Computed values

At the RPBE level, the (001) facet of orthorhombic BaS2 in Cmcm, No. 63 (film 12.0 angstroms in thickness) shows a conduction band minimum below the vacuum level of 2.78 eV.

According to PBE+D3, a freestanding sheet of hexagonal GaTe in P63/mmc, No. 194 (layer count 2) has a conduction band minimum below the vacuum level of 4.08 eV.

At the PBEsol+D3(BJ) level, the (10-10) surface of wurtzite ZnO in P63mc (5.6 Å film) shows a conduction band minimum below the vacuum level of 4.37 eV. Measurements on it find an electron affinity of 4.6 eV (single crystal, (10-10) face, sputtered and annealed, extrapolated to time zero after annealing, ARUPS).

At the DFT-PBEsol level, the (110) surface of Pb2SeTe in Pmc21 (15.9 Å film) shows a conduction band minimum below the vacuum level of 4.25 eV.